First-principles data

Within SevenNet-l3i5+D3(BJ) (machine-learned potential), NbKRb2O4 in I-42m, no. 121 is found to have a lowest Γ-point phonon frequency excluding acoustic modes (imaginary reported as negative) of 54.68 cm^-1. Within DFT-r2SCAN, Co2B in I4/mcm is found to have a lowest Γ-point phonon frequency excluding acoustic modes (imaginary reported as negative) of 151.3 cm^-1. Within AM05, kotulskite (palladium monotelluride) is found to have a lowest Γ-point phonon frequency excluding acoustic modes (imaginary reported as negative) of 75.72 cm^-1. HgMg4Se2Te3 in Imm2, no. 44 was studied in DFT-HSE06, where its lowest Γ-point phonon frequency excluding acoustic modes (imaginary reported as negative) equals 25.60 cm^-1. VSi in P2_13, no. 198 was studied in DFT-HSE06, where its lowest Γ-point phonon frequency excluding acoustic modes (imaginary reported as negative) equals 163.8 cm^-1. AgFrF5 in C2/m, no. 12 was studied in HISS, where its lowest Γ-point phonon frequency excluding acoustic modes (imaginary reported as negative) equals 32.89 cm^-1. Hg2STe in P3m1, no. 156 was studied in DFT-PBEsol, where its lowest Γ-point phonon frequency excluding acoustic modes (imaginary reported as negative) equals 17.42 cm^-1. ZnNiLu2 in Amm2, no. 38 was studied in HISS, where its lowest Γ-point phonon frequency excluding acoustic modes (imaginary reported as negative) equals 71.69 cm^-1. VWAuPt in Pmmm (on the lattice of VWRhPt) was studied in PET-OMat-S (machine-learned potential), where its lowest Γ-point phonon frequency excluding acoustic modes (imaginary reported as negative) equals 92.20 cm^-1. Within MACE-MPA-0+D3(BJ) (machine-learned potential), Y2SrBaSe6 in Cm, no. 8 (remark: doubtful: it relaxed to a cell whose proportions differ from the given one's by over 8%) is found to have a lowest Γ-point phonon frequency excluding acoustic modes (imaginary reported as negative) of 36.39 cm^-1. Within r2SCAN+D3(BJ), MoZrS4 in Cm, no. 8 is found to have a lowest Γ-point phonon frequency excluding acoustic modes (imaginary reported as negative) of 108.8 cm^-1. Rb3CsS2 in P-4m2, no. 115 was studied in DFT-r2SCAN, where its lowest Γ-point phonon frequency excluding acoustic modes (imaginary reported as negative) equals 45.22 cm^-1, its orientation-averaged phonon thermal conductivity at room temperature equals 1.379 W/m·K, its lattice thermal conductivity κ⊥ (normal to c) at room temperature equals 1.424 W/m·K, its lattice thermal conductivity κL along c at room temperature equals 1.288 W/m·K and its mean phonon thermal conductivity κph at room temperature, excluding phonon-isotope scattering equals 1.381 W/m·K.